DFT results

Compound; Space group; Case; Theory; Remark; Result
SrCa2PbTeSe3; Pm, no. 6; -; LDA; -; volume per atom 27.9 A^3/atom
NiSnSb; R-3m, no. 166; -; r2SCAN; -; "lattice parameter a 4.524 Å; lattice parameter c 21.14 Å; ρ_calc 7.955 g/cm^3; mean nearest-neighbour distance 2.670 Å"
ε-FeSi-type NiSi; -; -3% biaxial strain in the (001) plane; PBEsol; -; "DOS within ~0.2 eV of E_F 0.280 states/eV per atom; E(ε) − E(0) 9.177 meV atom⁻¹; mean in-plane stress σ_∥ (positive = tensile) -4.097 GPa"
BaAu3Si; Pm-3m; -; PET-MAD-S 1.6 (machine-learned potential); -; compression modulus 61 GPa
ZrSe2I2; C2/m, no. 12; +2% biaxial strain in the (001) plane; LDA; -; "E(ε) − E(0) 5.234 meV atom⁻¹; mean in-plane stress σ_∥ (positive = tensile) 1.324 GPa"
Cu2Ga2Se2TeS; C2, no. 5; -; HSE06; -; ΔH_f -0.59 eV/atom
La2In2Se5S; Cm, no. 8; -; HSE06+D3(BJ); -; calculated E_gap 0.98 eV
ordered CdS0.8Se0.2; R3m, no. 160; at 4 GPa; LDA; -; calculated E_gap 0.66 eV
SrNiH6; R-3m; -; r2SCAN; -; static dielectric constant κ 12.2
Ta3Cr; P4/mmm, no. 123; +1% biaxial strain in the (100) plane; HSE06; without LO-TO splitting; top zone-centre optical mode 271 cm^-1
As3PTe6; Cm, no. 8; -; HSE06+D3(BJ); -; ΔH_f 0.03 eV/atom
Au2CdSiS4; Pmn2_1, no. 31; -; r2SCAN+SOC; doubtful: it includes the strain energy of another functional's geometry; ΔH_f -0.44 eV/atom
Ru5Ir; P-62m, no. 189; -; PET-MAD-S 1.6 (machine-learned potential); -; ΔH_f -0.04 eV/atom
ThNBr; P4/nmm, no. 129; -1.5% biaxial strain in the (001) plane, other dimensions held; LDA; doubtful: it relaxed to a cell whose proportions differ from the given one's by over 8%; calculated minimum vertical band gap 2.159 eV
Rb2TlRhF6; Fm-3m; -; B1WC; without LO-TO splitting; top zone-centre optical mode 543 cm^-1
Sc3ZnN; Pm-3m; -; PET-OMAD-S (machine-learned potential); -; "longitudinal acoustic velocity (polycrystalline average) 6.981 km s⁻¹; transverse acoustic velocity v_T in polycrystalline form 4.109 km s⁻¹; Debye temperature (elastic) 533.0 K"
KHI2; I4/mcm; -; sX-LDA; -; volume per atom 31.6 A^3/atom
Na2LaBiTe2S2; P2/m; -; r2SCAN; doubtful: the cell and its end members may not have kept one structure; mixing energy relative to Na2LaBiTe4 and Na2LaBiS4 in the P2/m structure 31.70 meV atom⁻¹
BaRu2AsP; I4mm, no. 107; -; PBEsol; -; "elastic stiffness coefficient c33 95.90 GPa; elastic stiffness coefficient c44 38.28 GPa; isotropically averaged Drude plasma energy 3.185 eV; unscreened plasma energy in the basal plane 3.394 eV; c-axis Drude plasma frequency 2.719 eV; direction-averaged ρλ 24.25 10⁻¹⁶ Ω m²"
Si3C; P3m1, no. 156; at 15 GPa; SCAN; -; "DOS within ~0.2 eV of E_F 0.231 states/eV per atom; average electron speed at the Fermi level 6.293 10⁵ m/s"
In2PAs; P3m1; +1.2% biaxial strain in the (0001) plane; r2SCAN; -; volume per atom 27.6 A^3/atom
Sc2AlN3; Cmcm, no. 63; -; PBEsol; -; compression modulus 220 GPa
CuHfSn; P6_3mc, no. 186; -; r2SCAN; -; "DOS within ~0.2 eV of E_F 0.323 states/eV per atom; isotropically averaged Drude plasma energy 3.233 eV; unscreened plasma energy in the basal plane 2.285 eV; c-axis Drude plasma frequency 4.573 eV; direction-averaged ρλ 23.62 10⁻¹⁶ Ω m²; product of resistivity and electron mean free path in the ab plane 44.24 10⁻¹⁶ Ω m²"
InSbTe3; R3m, no. 160; +3% shear strain between [1-100] and [0001]; vdW-DF-cx; -; DOS within ~0.2 eV of E_F 0.095 states/eV per atom
Mg2Pb3S5; R-3m; -1% uniaxial strain along [1-100]; r2SCAN+rVV10; -; volume per atom 22.6 A^3/atom
MgCu2SiTe3Se; Cm; -; HSE06; -; ΔH_f -0.47 eV/atom
AuIn2; Fm-3m, no. 225; -; r2SCAN; without LO-TO splitting; top zone-centre optical mode 118 cm^-1
Ti3S4Se2; P3m1, no. 156; on the lattice of Hf3S4Se2; HISS+SOC; -; calculated E_gap 0.99 eV
chalcopyrite AgAlS2; -; +2.4% biaxial strain in the (001) plane, other dimensions held; PET-OMAD-S (machine-learned potential); -; lowest zone-centre optic mode frequency (negative when imaginary) 41.22 cm^-1
Ag2In2Te3Se; C2, no. 5; -; SevenNet-0 (machine-learned potential); -; "G_Hill 8.84 GPa; Young's modulus (Voigt–Reuss–Hill average) 24.47 GPa; highest Gamma-point phonon wavenumber of the calculated cell 169.9 cm^-1; mixing energy relative to AgInTe2 and AgInSe2 in the I-42d structure 4.150 meV atom⁻¹; Poisson's ratio from the Hill-averaged bulk and shear moduli 0.384; longitudinal acoustic velocity (polycrystalline average) 2.895 km s⁻¹"
NbRh2Al; P4/mmm, no. 123; on the lattice of MoRh2Al; r2SCAN; -; "mean nearest-neighbour distance 2.592 Å; average Nb-site bond length (12 nearest neighbors) 2.785 Å"
InGa3P3As; Amm2, no. 38; -; r2SCAN; -; volume per atom 22.2 A^3/atom